compound	space group	method	result
trigonal BaInAlF6	P3m1, no. 156	r2SCAN	rms vibrational amplitude of barium along a single axis at T = 0 K 0.042 angstrom; rms vibrational amplitude of indium along a single axis at T = 0 K 0.048 angstrom; rms vibrational amplitude of aluminum along a single axis at T = 0 K 0.048 angstrom; rms vibrational amplitude of fluorine along a single axis at T = 0 K 0.069 angstrom
monoclinic LaSiF7	P2_1/c, no. 14	r2SCAN	rms vibrational amplitude of lanthanum along a single axis at T = 0 K 0.034 angstrom; rms vibrational amplitude of silicon along a single axis at T = 0 K 0.042 angstrom; rms vibrational amplitude of fluorine along a single axis at T = 0 K 0.065 angstrom
Ti2Sn	P63/mmc	r2SCAN	rms vibrational amplitude of titanium along a single axis at T = 0 K 0.044 angstrom; rms vibrational amplitude of tin along a single axis at T = 0 K 0.035 angstrom
hexagonal Ba3Co(CN)3	P6_3/m, no. 176	r2SCAN	rms vibrational amplitude of barium along a single axis at T = 0 K 0.040 angstrom; rms vibrational amplitude of cobalt along a single axis at T = 0 K 0.043 angstrom; rms vibrational amplitude of carbon along a single axis at T = 0 K 0.058 angstrom; rms vibrational amplitude of nitrogen along a single axis at T = 0 K 0.071 angstrom
monoclinic MgFeGe2O6	C2/c, no. 15	r2SCAN+U	rms vibrational amplitude of magnesium along a single axis at T = 0 K 0.051 angstrom; rms vibrational amplitude of iron along a single axis at T = 0 K 0.041 angstrom; rms vibrational amplitude of germanium along a single axis at T = 0 K 0.035 angstrom; rms vibrational amplitude of oxygen along a single axis at T = 0 K 0.054 angstrom
RbMnF4	P21/c	r2SCAN+U	rms vibrational amplitude of rubidium along a single axis at T = 0 K 0.053 angstrom; rms vibrational amplitude of manganese along a single axis at T = 0 K 0.042 angstrom; rms vibrational amplitude of fluorine along a single axis at T = 0 K 0.069 angstrom
natisite-type Li2VSiO5	-	r2SCAN+U	rms vibrational amplitude of lithium along a single axis at T = 0 K 0.096 angstrom; rms vibrational amplitude of vanadium along a single axis at T = 0 K 0.038 angstrom; rms vibrational amplitude of silicon along a single axis at T = 0 K 0.040 angstrom; rms vibrational amplitude of oxygen along a single axis at T = 0 K 0.058 angstrom
K2Bi8Se13	C2/m	r2SCAN+rVV10	rms vibrational amplitude of potassium along a single axis at T = 0 K 0.067 angstrom; rms vibrational amplitude of bismuth along a single axis at T = 0 K 0.038 angstrom; rms vibrational amplitude of selenium along a single axis at T = 0 K 0.046 angstrom
orthorhombic ordered Mg0.5Zn0.5Se	Pmn2_1, no. 31	r2SCAN+rVV10	rms vibrational amplitude of magnesium along a single axis at T = 0 K 0.061 angstrom; rms vibrational amplitude of zinc along a single axis at T = 0 K 0.050 angstrom; rms vibrational amplitude of selenium along a single axis at T = 0 K 0.045 angstrom
RbNa2Au3As2	R-3m	r2SCAN+rVV10	rms vibrational amplitude of rubidium along a single axis at T = 0 K 0.052 angstrom; rms vibrational amplitude of sodium along a single axis at T = 0 K 0.082 angstrom; rms vibrational amplitude of gold along a single axis at T = 0 K 0.040 angstrom; rms vibrational amplitude of arsenic along a single axis at T = 0 K 0.045 angstrom
tetragonal Ba2Ca2P2O	I4/mmm, no. 139	r2SCAN+rVV10	rms vibrational amplitude of barium along a single axis at T = 0 K 0.040 angstrom; rms vibrational amplitude of calcium along a single axis at T = 0 K 0.051 angstrom; rms vibrational amplitude of phosphorus along a single axis at T = 0 K 0.055 angstrom; rms vibrational amplitude of oxygen along a single axis at T = 0 K 0.060 angstrom
monoclinic K2Mg3Cl8	C2/m, no. 12	r2SCAN+rVV10	rms vibrational amplitude of potassium along a single axis at T = 0 K 0.066 angstrom; rms vibrational amplitude of magnesium along a single axis at T = 0 K 0.062 angstrom; rms vibrational amplitude of chlorine along a single axis at T = 0 K 0.061 angstrom